{"formula": "monoclinic CrBiCa2O6", "sg": "P21/c", "xc": "r²SCAN+U", "shear modulus G [GPa]": 81, "Young's modulus of elasticity [GPa]": 207}
{"formula": "orthorhombic Sn7Ni2Pr3", "sg": "Cmmm", "xc": "r²SCAN", "shear modulus G [GPa]": 42, "Young's modulus of elasticity [GPa]": 107}
{"formula": "NaLi3SiO4", "sg": "I4/m", "xc": "r²SCAN", "shear modulus G [GPa]": 31, "Young's modulus of elasticity [GPa]": 82}
{"formula": "CrMn6Ge6", "sg": "P6/mmm", "xc": "r²SCAN", "shear modulus G [GPa]": 84, "Young's modulus of elasticity [GPa]": 208}
{"formula": "rhombohedral ErSm3O6", "sg": "R-3", "xc": "r²SCAN", "shear modulus G [GPa]": 59, "Young's modulus of elasticity [GPa]": 155}
{"formula": "tetragonal La4As3Se", "sg": "I4/mmm", "xc": "r²SCAN+rVV10", "shear modulus G [GPa]": 44, "Young's modulus of elasticity [GPa]": 111}
{"formula": "trigonal Th2CH2", "sg": "P-3m1", "xc": "r²SCAN", "shear modulus G [GPa]": 58, "Young's modulus of elasticity [GPa]": 150}
{"formula": "orthorhombic V3ZnO7", "sg": "Pnma", "xc": "r²SCAN+U", "shear modulus G [GPa]": 38, "Young's modulus of elasticity [GPa]": 98}
{"formula": "silicocarnotite-type Y2Ca3Si3O12", "xc": "r²SCAN", "shear modulus G [GPa]": 54, "Young's modulus of elasticity [GPa]": 133}
{"formula": "Fe3Co4Ga", "sg": "P4/mmm", "xc": "r²SCAN", "shear modulus G [GPa]": 114, "Young's modulus of elasticity [GPa]": 290}
{"formula": "orthorhombic sodium ditungstate", "sg": "Cmc21", "xc": "r²SCAN+rVV10", "shear modulus G [GPa]": 46, "Young's modulus of elasticity [GPa]": 118}
{"formula": "orthorhombic TiGe", "sg": "Pnma", "xc": "r²SCAN+rVV10", "shear modulus G [GPa]": 80, "Young's modulus of elasticity [GPa]": 202}
{"formula": "orthorhombic RuGa20Sc11O48", "sg": "F222", "xc": "r²SCAN", "shear modulus G [GPa]": 85, "Young's modulus of elasticity [GPa]": 220}
{"formula": "triclinic RhCd16Hg7Se16S8", "sg": "P1", "xc": "r²SCAN+rVV10", "shear modulus G [GPa]": 14, "Young's modulus of elasticity [GPa]": 39}
{"formula": "HfRh", "sg": "Pm-3m", "xc": "r²SCAN", "shear modulus G [GPa]": 20, "Young's modulus of elasticity [GPa]": 58}
{"formula": "tetragonal Sn2FeHf4", "sg": "I4/mcm", "xc": "r²SCAN", "shear modulus G [GPa]": 45, "Young's modulus of elasticity [GPa]": 115}
{"formula": "ZnGeAsP", "sg": "I212121", "xc": "r²SCAN+rVV10", "shear modulus G [GPa]": 49, "Young's modulus of elasticity [GPa]": 123}
{"formula": "hexagonal IrSc6Sb2", "sg": "P-62m", "xc": "r²SCAN+rVV10", "shear modulus G [GPa]": 39, "Young's modulus of elasticity [GPa]": 102}
{"formula": "LiBa4B3N6", "sg": "Im-3m", "xc": "r²SCAN", "shear modulus G [GPa]": 30, "Young's modulus of elasticity [GPa]": 78}
{"formula": "cubic PbNi6La12", "sg": "Im-3", "xc": "r²SCAN+rVV10", "shear modulus G [GPa]": 8, "Young's modulus of elasticity [GPa]": 21}
{"formula": "ZrTa5C6", "sg": "C2/m", "xc": "r²SCAN", "shear modulus G [GPa]": 222, "Young's modulus of elasticity [GPa]": 540}
{"formula": "tetragonal Ni2LuSi3", "sg": "I4/mmm", "xc": "r²SCAN", "shear modulus G [GPa]": 82, "Young's modulus of elasticity [GPa]": 207}
{"formula": "stillwellite-type BaBAsO5", "xc": "r²SCAN", "shear modulus G [GPa]": 44, "Young's modulus of elasticity [GPa]": 113}
{"formula": "Ca2CuGe2", "sg": "C2/m", "xc": "r²SCAN", "shear modulus G [GPa]": 44, "Young's modulus of elasticity [GPa]": 107}